Relaxed structures from a DFT study of Na on Ga's site at the threading edge (a-type) dislocation in GaN (P63mc)

They can include metastable forms and reference structures, such as a clean host or a free molecule. Learned potentials proposed many of the starting structures, and made any amorphous part.

The defect in the dipole's cell (Ga339N340Na, charge +1, net moment 1 μB), relaxed in r2SCAN:
680
Lattice="27.1054 0 -0.0001 1.511 27.6512 -0.0001 0 0 10.3674" pbc="T T T"
Ga 17.97 9.8 0.001
Ga 21.073 9.761 0.002
Ga 24.169 9.838 0.001
Ga 19.516 12.529 0.004
Ga 22.582 12.544 0.005
Ga 16.493 12.689 0.001
Ga 25.591 12.754 0
Ga 21.036 15.228 0.014
Ga 18.049 15.411 0.016
Ga 24.018 15.445 -0.001
Ga 15.082 15.669 0
Ga 26.981 15.765 0.001
Ga 2.896 15.976 0
Ga 19.643 18.073 0.023
Ga 22.409 18.084 0
Ga 16.739 18.419 0.016
Ga 25.326 18.477 0.006
Ga 13.709 18.612 0.001
Ga 1.269 18.687 0.002
Ga 4.377 18.799 0
Ga 10.629 18.751 0
Ga 18.86 21.121 0.038
Ga 23.193 21.146 0.005
Ga 15.588 21.292 0.002
Ga 21.01 23.719 0.012
Ga 17.526 23.904 0.015
Ga 24.539 23.921 0.005
Ga 27.948 24.106 0
Ga 19.337 26.505 0
Ga 22.714 26.504 0.001
Ga 15.936 26.67 0.001
Ga 26.138 26.667 0
N 2.093 7.359 1.949
N 9.889 7.419 1.95
N 5.211 7.799 1.947
N 6.779 7.811 1.948
N 17.975 9.809 1.945
N 21.079 9.767 1.945
N 24.175 9.845 1.944
N 14.904 9.956 1.945
N 27.212 10.052 1.941
N 11.877 10.152 1.942
N 3.034 10.38 1.921
N 8.941 10.425 1.92
N 5.986 10.655 1.896
N 19.526 12.54 1.938
N 22.582 12.554 1.938
N 16.502 12.701 1.942
N 25.582 12.771 1.94
N 13.511 12.924 1.943
N 1.433 13.072 1.936
N 10.533 13.144 1.935
N 4.436 13.299 1.927
N 7.526 13.321 1.926
N 21.055 15.232 1.931
N 18.047 15.411 1.945
N 24.019 15.459 1.932
N 15.091 15.695 1.944
N 26.967 15.788 1.943
N 12.091 15.888 1.94
N 2.881 15.996 1.938
N 9.059 16.038 1.937
N 5.968 16.075 1.937
N 19.634 18.018 1.879
N 22.462 18.092 1.923
N 25.341 18.497 1.946
N 13.701 18.626 1.943
N 1.273 18.701 1.943
N 4.377 18.805 1.943
N 7.511 18.825 1.943
N 10.63 18.761 1.943
N 18.608 21.25 1.88
N 26.547 21.347 1.945
N 19.522 1.536 1.963
N 16.189 1.594 1.964
N 22.857 1.574 1.963
N 26.248 1.72 1.962
N 12.811 1.755 1.962
N 2.558 1.907 1.964
N 9.418 1.928 1.965
N 5.993 2.086 1.971
N 17.88 4.279 1.958
N 21.165 4.263 1.957
N 24.474 4.331 1.958
N 14.582 4.375 1.959
N 0.731 4.49 1.96
N 11.237 4.541 1.961
N 4.167 4.706 1.968
N 7.815 4.729 1.97
N 19.523 7.004 1.952
N 22.735 7.024 1.952
N 16.32 7.073 1.952
N 25.958 7.138 1.952
N 13.117 7.216 1.953
N 16.724 18.458 1.951
N 23.32 21.144 1.959
N 15.508 21.308 1.951
N 12.327 21.449 1.95
N 2.664 21.484 1.951
N 9.117 21.538 1.951
N 5.894 21.551 1.951
N 21.034 23.656 1.988
N 17.497 23.934 1.975
N 24.534 23.879 1.972
N 14.137 24.069 1.959
N 27.945 24.077 1.961
N 4.193 24.221 1.959
N 10.81 24.211 1.958
N 7.506 24.267 1.958
N 19.349 26.475 1.971
N 22.713 26.465 1.971
N 26.133 26.628 1.965
N 15.931 26.656 1.964
N 2.438 26.809 1.962
N 12.551 26.818 1.962
N 5.829 26.965 1.964
N 9.178 26.967 1.964
Ga 17.053 20.312 2.544
Ga 17.847 0.688 2.591
Ga 21.191 0.681 2.591
Ga 14.463 0.842 2.591
Ga 24.583 0.823 2.59
Ga 0.888 0.999 2.591
Ga 11.08 1.008 2.591
Ga 4.308 1.17 2.588
Ga 7.679 1.173 2.588
Ga 16.212 3.444 2.59
Ga 19.518 3.385 2.59
Ga 22.831 3.423 2.59
Ga 12.874 3.595 2.59
Ga 26.187 3.562 2.589
Ga 2.485 3.749 2.593
Ga 9.495 3.772 2.593
Ga 5.995 3.967 2.594
Ga 17.904 6.122 2.59
Ga 21.134 6.104 2.59
Ga 14.68 6.219 2.589
Ga 24.376 6.171 2.59
Ga 0.532 6.327 2.588
Ga 11.444 6.382 2.588
Ga 3.821 6.531 2.588
Ga 8.173 6.557 2.59
Ga 19.516 8.84 2.593
Ga 16.396 8.913 2.593
Ga 22.651 8.858 2.594
Ga 25.763 8.97 2.594
Ga 13.319 9.06 2.593
Ga 1.704 9.184 2.594
Ga 10.29 9.252 2.593
Ga 4.612 9.555 2.586
Ga 7.378 9.575 2.585
Ga 17.972 11.637 2.594
Ga 21.056 11.589 2.595
Ga 24.141 11.668 2.596
Ga 14.94 11.798 2.592
Ga 27.158 11.89 2.591
Ga 11.946 12.004 2.589
Ga 3.01 12.199 2.589
Ga 8.974 12.246 2.588
Ga 5.989 12.41 2.587
Ga 19.502 14.349 2.594
Ga 22.587 14.354 2.6
Ga 16.492 14.534 2.593
Ga 25.591 14.592 2.592
Ga 13.528 14.774 2.589
Ga 1.441 14.899 2.591
Ga 10.532 14.975 2.588
Ga 4.448 15.102 2.591
Ga 7.509 15.125 2.59
Ga 21.003 17.01 2.584
Ga 24.034 17.246 2.596
Ga 18.094 17.251 2.569
Ga 15.154 17.546 2.59
Ga 26.939 17.618 2.595
Ga 12.127 17.725 2.588
Ga 2.861 17.817 2.591
Ga 5.954 17.895 2.589
Ga 9.058 17.861 2.589
Ga 25.088 20.314 2.589
Ga 13.877 20.458 2.583
Ga 28.216 20.522 2.587
Ga 4.305 20.632 2.587
Ga 10.7 20.591 2.585
Ga 7.507 20.653 2.587
Ga 19.129 22.927 2.579
Ga 22.863 22.971 2.606
Ga 15.766 23.133 2.579
Ga 26.309 23.171 2.59
Ga 2.56 23.315 2.587
Ga 12.436 23.282 2.584
Ga 5.865 23.385 2.587
Ga 9.147 23.373 2.586
Ga 21.022 25.566 2.591
Ga 24.463 25.733 2.589
Ga 17.587 25.751 2.594
Ga 14.202 25.904 2.589
Ga 27.883 25.915 2.59
Ga 4.168 26.063 2.588
Ga 7.506 26.111 2.588
Ga 10.836 26.054 2.588
Ga 22.323 19.765 2.67
Na 19.744 19.848 2.986
N 17.91 6.128 4.543
N 21.128 6.112 4.543
N 14.706 6.219 4.542
N 24.35 6.178 4.542
N 0.45 6.32 4.538
N 11.531 6.368 4.538
N 3.563 6.49 4.518
N 8.436 6.513 4.519
N 19.515 8.839 4.538
N 16.4 8.906 4.537
N 22.645 8.857 4.537
N 13.339 9.045 4.535
N 25.745 8.964 4.534
N 1.664 9.166 4.529
N 10.332 9.228 4.529
N 4.54 9.541 4.497
N 7.454 9.56 4.498
N 17.967 11.628 4.533
N 21.057 11.587 4.534
N 24.145 11.665 4.533
N 14.937 11.785 4.534
N 27.161 11.879 4.532
N 11.944 11.984 4.533
N 3.005 12.195 4.52
N 8.98 12.24 4.52
N 5.99 12.376 4.508
N 19.502 14.343 4.526
N 22.596 14.357 4.53
N 16.495 14.528 4.532
N 25.595 14.592 4.53
N 13.523 14.754 4.534
N 1.444 14.892 4.53
N 10.526 14.964 4.53
N 4.453 15.087 4.525
N 7.501 15.109 4.525
N 21.053 17.01 4.509
N 18.114 17.256 4.519
N 24.003 17.28 4.521
N 15.169 17.527 4.537
N 26.919 17.614 4.537
N 12.131 17.714 4.536
N 2.853 17.81 4.535
N 5.949 17.89 4.534
N 9.054 17.853 4.534
N 21.798 19.899 4.548
N 17.179 20.268 4.535
N 24.926 20.305 4.541
N 13.921 20.455 4.544
N 28.168 20.524 4.545
N 4.289 20.637 4.543
N 10.711 20.593 4.543
N 7.503 20.658 4.542
N 12.443 23.295 4.55
N 5.86 23.401 4.549
N 9.146 23.387 4.548
N 17.845 0.706 4.558
N 21.194 0.702 4.558
N 14.467 0.859 4.555
N 24.583 0.851 4.554
N 0.885 1.027 4.555
N 11.082 1.03 4.555
N 4.312 1.202 4.559
N 7.674 1.204 4.559
N 19.518 3.399 4.551
N 22.829 3.442 4.55
N 16.214 3.459 4.551
N 12.884 3.607 4.551
N 26.178 3.582 4.55
N 2.47 3.764 4.557
N 9.509 3.782 4.558
N 5.994 4.026 4.57
N 19.214 22.957 4.567
N 22.855 22.96 4.574
N 15.789 23.137 4.553
N 26.29 23.172 4.557
N 2.55 23.331 4.551
N 21.03 25.587 4.568
N 17.602 25.757 4.563
N 24.463 25.756 4.557
N 14.207 25.923 4.555
N 27.879 25.939 4.554
N 4.167 26.089 4.554
N 7.504 26.133 4.553
N 10.833 26.077 4.554
Ga 4.886 7.715 5.081
Ga 7.111 7.734 5.083
N 20.412 19.895 5.133
Ga 16.183 1.62 5.182
Ga 19.518 1.56 5.182
Ga 22.859 1.606 5.181
Ga 12.814 1.775 5.182
Ga 26.248 1.753 5.181
Ga 2.557 1.934 5.18
Ga 9.424 1.949 5.18
Ga 5.995 2.121 5.177
Ga 17.878 4.295 5.18
Ga 21.161 4.28 5.18
Ga 14.587 4.389 5.178
Ga 24.467 4.351 5.178
Ga 0.713 4.506 5.175
Ga 11.258 4.55 5.175
Ga 4.123 4.734 5.181
Ga 7.865 4.756 5.182
Ga 19.52 7.01 5.181
Ga 22.721 7.029 5.18
Ga 16.33 7.075 5.179
Ga 25.914 7.139 5.178
Ga 13.163 7.214 5.176
Ga 1.948 7.349 5.176
Ga 10.041 7.406 5.176
Ga 17.971 9.802 5.184
Ga 21.073 9.762 5.185
Ga 24.169 9.838 5.186
Ga 14.908 9.946 5.182
Ga 27.198 10.039 5.183
Ga 11.894 10.137 5.181
Ga 3.014 10.376 5.176
Ga 8.969 10.421 5.175
Ga 5.991 10.578 5.163
Ga 19.517 12.532 5.188
Ga 22.582 12.544 5.19
Ga 16.495 12.692 5.184
Ga 25.593 12.753 5.185
Ga 13.502 12.903 5.181
Ga 1.447 13.056 5.181
Ga 10.528 13.13 5.18
Ga 4.454 13.269 5.179
Ga 7.516 13.291 5.179
Ga 21.041 15.232 5.188
Ga 18.052 15.421 5.18
Ga 24.025 15.442 5.191
Ga 15.084 15.672 5.184
Ga 26.984 15.764 5.186
Ga 12.085 15.87 5.182
Ga 2.898 15.976 5.184
Ga 9.05 16.02 5.182
Ga 5.972 16.06 5.182
Ga 22.435 18.075 5.198
Ga 16.754 18.43 5.177
Ga 25.337 18.476 5.195
Ga 13.714 18.611 5.182
Ga 1.274 18.687 5.187
Ga 4.38 18.799 5.184
Ga 7.511 18.819 5.182
Ga 10.632 18.751 5.182
Ga 18.846 21.166 5.232
Ga 23.243 21.163 5.197
Ga 15.593 21.292 5.168
Ga 26.507 21.345 5.182
Ga 2.656 21.493 5.182
Ga 9.123 21.543 5.18
Ga 12.349 21.45 5.179
Ga 5.894 21.56 5.181
Ga 21.016 23.72 5.196
Ga 17.517 23.917 5.185
Ga 24.544 23.929 5.192
Ga 14.145 24.081 5.181
Ga 27.95 24.107 5.184
Ga 4.199 24.245 5.181
Ga 10.811 24.228 5.18
Ga 7.508 24.285 5.18
Ga 19.339 26.507 5.185
Ga 22.715 26.505 5.184
Ga 15.933 26.673 5.186
Ga 26.139 26.67 5.184
Ga 2.444 26.844 5.182
Ga 12.552 26.842 5.182
Ga 5.836 26.993 5.18
Ga 9.176 26.992 5.18
Ga 19.666 18.053 5.261
N 19.52 1.533 7.147
N 16.19 1.591 7.147
N 22.857 1.573 7.147
N 12.814 1.749 7.146
N 26.248 1.722 7.145
N 2.558 1.907 7.148
N 9.419 1.926 7.148
N 17.879 4.278 7.141
N 21.164 4.262 7.141
N 24.473 4.331 7.142
N 14.582 4.373 7.142
N 0.731 4.491 7.144
N 11.238 4.538 7.145
N 19.523 7.005 7.136
N 22.735 7.025 7.136
N 16.32 7.073 7.136
N 25.957 7.139 7.136
N 13.117 7.216 7.136
N 2.093 7.36 7.133
N 9.89 7.418 7.134
N 5.211 7.799 7.131
N 6.779 7.811 7.132
N 17.976 9.81 7.129
N 21.078 9.77 7.129
N 24.173 9.85 7.128
N 14.904 9.956 7.129
N 27.211 10.054 7.125
N 11.877 10.152 7.126
N 3.033 10.38 7.105
N 8.942 10.425 7.104
N 5.986 10.655 7.08
N 19.526 12.547 7.123
N 22.576 12.565 7.123
N 16.503 12.701 7.125
N 25.58 12.775 7.124
N 13.51 12.922 7.126
N 1.433 13.072 7.12
N 10.533 13.143 7.119
N 4.436 13.299 7.11
N 7.525 13.321 7.11
N 21.04 15.261 7.107
N 18.048 15.416 7.115
N 24.015 15.471 7.122
N 15.089 15.691 7.128
N 26.966 15.788 7.126
N 12.091 15.887 7.124
N 2.881 15.996 7.122
N 9.059 16.038 7.121
N 5.968 16.075 7.121
N 22.459 18.115 7.101
N 16.709 18.444 7.12
N 25.343 18.502 7.132
N 13.693 18.628 7.125
N 1.273 18.699 7.128
N 4.377 18.805 7.127
N 7.51 18.825 7.127
N 10.628 18.762 7.126
N 23.395 21.162 7.125
N 15.509 21.303 7.124
N 26.554 21.343 7.134
N 2.666 21.484 7.135
N 9.116 21.538 7.134
N 12.324 21.45 7.132
N 5.895 21.552 7.134
N 17.519 23.887 7.15
N 14.141 24.064 7.143
N 27.947 24.078 7.144
N 4.194 24.221 7.142
N 10.81 24.211 7.141
N 7.506 24.268 7.141
N 15.939 26.64 7.149
N 26.135 26.631 7.148
N 2.439 26.81 7.146
N 12.554 26.816 7.146
N 5.829 26.965 7.147
N 9.179 26.967 7.147
N 5.993 2.086 7.154
N 4.167 4.707 7.152
N 7.815 4.729 7.154
N 19.572 18.044 7.16
N 18.622 21.153 7.152
N 21.034 23.643 7.17
N 24.542 23.891 7.156
N 19.35 26.465 7.155
N 22.713 26.463 7.154
Ga 19.85 19.848 7.683
Ga 17.846 0.682 7.775
Ga 21.19 0.68 7.774
Ga 14.467 0.832 7.775
Ga 24.584 0.825 7.774
Ga 0.888 1 7.775
Ga 11.082 1.006 7.775
Ga 4.309 1.17 7.772
Ga 7.68 1.173 7.772
Ga 16.212 3.442 7.773
Ga 19.518 3.383 7.774
Ga 22.831 3.423 7.773
Ga 12.876 3.592 7.773
Ga 26.187 3.563 7.773
Ga 2.485 3.75 7.777
Ga 9.496 3.771 7.777
Ga 5.995 3.967 7.778
Ga 17.904 6.122 7.774
Ga 21.134 6.104 7.774
Ga 14.681 6.218 7.773
Ga 24.376 6.172 7.773
Ga 0.532 6.328 7.772
Ga 11.445 6.381 7.771
Ga 3.821 6.531 7.772
Ga 8.173 6.556 7.773
Ga 19.517 8.841 7.777
Ga 16.397 8.913 7.777
Ga 22.651 8.859 7.778
Ga 25.761 8.973 7.778
Ga 13.32 9.059 7.776
Ga 1.703 9.184 7.777
Ga 10.29 9.251 7.776
Ga 4.611 9.555 7.769
Ga 7.378 9.574 7.768
Ga 17.973 11.638 7.779
Ga 21.055 11.592 7.779
Ga 24.137 11.675 7.779
Ga 14.94 11.797 7.776
Ga 27.155 11.892 7.775
Ga 11.945 12.003 7.773
Ga 3.009 12.199 7.773
Ga 8.973 12.246 7.771
Ga 5.989 12.41 7.771
Ga 19.501 14.355 7.78
Ga 22.577 14.369 7.781
Ga 16.492 14.529 7.776
Ga 25.586 14.598 7.777
Ga 13.525 14.77 7.774
Ga 1.439 14.899 7.775
Ga 10.532 14.975 7.772
Ga 4.448 15.102 7.774
Ga 7.509 15.124 7.773
Ga 21.031 17.024 7.793
Ga 18.022 17.214 7.801
Ga 24.017 17.272 7.781
Ga 15.133 17.538 7.773
Ga 26.936 17.618 7.778
Ga 12.12 17.724 7.773
Ga 2.86 17.816 7.775
Ga 5.953 17.894 7.773
Ga 9.056 17.861 7.773
Ga 22.208 19.871 7.775
Ga 16.975 20.262 7.789
Ga 25.074 20.317 7.781
Ga 13.867 20.459 7.766
Ga 28.216 20.522 7.771
Ga 4.306 20.631 7.771
Ga 10.698 20.592 7.769
Ga 7.506 20.653 7.77
Ga 19.155 22.936 7.799
Ga 22.881 22.959 7.784
Ga 15.764 23.125 7.769
Ga 26.312 23.168 7.772
Ga 2.561 23.315 7.771
Ga 12.436 23.282 7.769
Ga 5.865 23.385 7.771
Ga 9.146 23.373 7.77
Ga 21.026 25.562 7.776
Ga 17.595 25.726 7.777
Ga 24.466 25.737 7.776
Ga 14.204 25.899 7.774
Ga 27.884 25.915 7.774
Ga 4.168 26.063 7.772
Ga 7.506 26.111 7.771
Ga 10.837 26.053 7.772
N 17.844 0.704 9.741
N 21.195 0.701 9.741
N 24.582 0.849 9.738
N 14.468 0.856 9.738
N 0.885 1.027 9.739
N 11.083 1.03 9.739
N 4.312 1.202 9.743
N 7.674 1.204 9.743
N 19.518 3.399 9.734
N 22.829 3.442 9.734
N 16.214 3.458 9.734
N 12.884 3.607 9.734
N 26.177 3.581 9.734
N 2.47 3.764 9.741
N 9.509 3.782 9.742
N 17.909 6.127 9.727
N 21.128 6.111 9.727
N 14.706 6.219 9.725
N 24.35 6.178 9.726
N 0.45 6.32 9.721
N 11.531 6.368 9.722
N 3.563 6.49 9.701
N 8.436 6.513 9.702
N 19.515 8.838 9.721
N 16.4 8.905 9.72
N 22.645 8.857 9.721
N 13.338 9.044 9.718
N 25.745 8.963 9.717
N 1.664 9.166 9.712
N 10.332 9.228 9.713
N 4.539 9.541 9.681
N 7.453 9.56 9.681
N 17.965 11.625 9.717
N 21.057 11.585 9.718
N 24.145 11.664 9.716
N 14.936 11.782 9.717
N 27.16 11.88 9.715
N 11.942 11.983 9.716
N 3.004 12.196 9.704
N 8.979 12.24 9.704
N 5.989 12.376 9.691
N 19.498 14.339 9.711
N 22.59 14.355 9.71
N 16.493 14.523 9.715
N 25.592 14.593 9.714
N 13.52 14.751 9.718
N 1.442 14.893 9.714
N 10.525 14.964 9.713
N 4.451 15.087 9.709
N 7.5 15.109 9.709
N 21.048 16.991 9.691
N 18.078 17.231 9.714
N 23.988 17.284 9.71
N 15.156 17.522 9.719
N 26.913 17.615 9.721
N 12.126 17.714 9.72
N 2.85 17.811 9.719
N 5.947 17.89 9.718
N 9.052 17.853 9.718
N 20.248 19.85 9.68
N 21.823 19.855 9.729
N 17.143 20.245 9.73
N 24.91 20.31 9.742
N 13.916 20.456 9.727
N 28.164 20.524 9.73
N 4.287 20.637 9.727
N 10.708 20.593 9.727
N 7.502 20.658 9.726
N 19.221 22.955 9.747
N 15.79 23.132 9.738
N 26.289 23.173 9.739
N 2.549 23.33 9.735
N 12.443 23.295 9.734
N 5.86 23.401 9.732
N 9.145 23.387 9.732
N 17.602 25.747 9.742
N 24.461 25.753 9.744
N 14.207 25.921 9.738
N 27.878 25.938 9.738
N 4.167 26.089 9.738
N 7.504 26.133 9.736
N 10.833 26.077 9.738
N 5.994 4.026 9.754
N 22.851 22.953 9.757
N 21.031 25.588 9.751
Ga 4.886 7.715 10.265
Ga 7.111 7.734 10.267
Ga 5.99 10.578 10.347
Ga 16.183 1.619 10.365
Ga 19.517 1.559 10.365
Ga 22.859 1.605 10.365
Ga 12.814 1.774 10.365
Ga 26.248 1.753 10.365
Ga 2.556 1.934 10.364
Ga 9.424 1.948 10.364
Ga 5.995 2.121 10.361
Ga 17.878 4.294 10.363
Ga 21.161 4.28 10.363
Ga 14.587 4.389 10.361
Ga 24.467 4.351 10.362
Ga 0.713 4.506 10.358
Ga 11.258 4.549 10.358
Ga 4.123 4.734 10.364
Ga 7.865 4.755 10.365
Ga 19.52 7.009 10.364
Ga 22.721 7.029 10.364
Ga 16.33 7.074 10.363
Ga 25.914 7.139 10.361
Ga 13.163 7.213 10.36
Ga 1.948 7.349 10.36
Ga 10.041 7.406 10.36
Ga 14.907 9.944 10.366
Ga 27.198 10.04 10.366
Ga 11.894 10.136 10.364
Ga 3.014 10.376 10.36
Ga 8.968 10.421 10.359
Ga 13.501 12.902 10.365
Ga 1.446 13.057 10.365
Ga 10.527 13.13 10.363
Ga 4.453 13.269 10.363
Ga 7.515 13.291 10.362
Ga 12.084 15.87 10.366
Ga 9.049 16.02 10.366
Ga 5.971 16.06 10.365
Ga 7.509 18.819 10.366
Ga 26.497 21.344 10.359
Ga 2.652 21.493 10.364
Ga 9.122 21.544 10.364
Ga 12.347 21.45 10.365
Ga 5.893 21.56 10.365
Ga 14.146 24.08 10.366
Ga 4.198 24.245 10.365
Ga 10.811 24.228 10.364
Ga 7.508 24.285 10.364
Ga 2.443 26.843 10.366
Ga 12.552 26.841 10.366
Ga 5.836 26.993 10.364
Ga 9.176 26.992 10.364
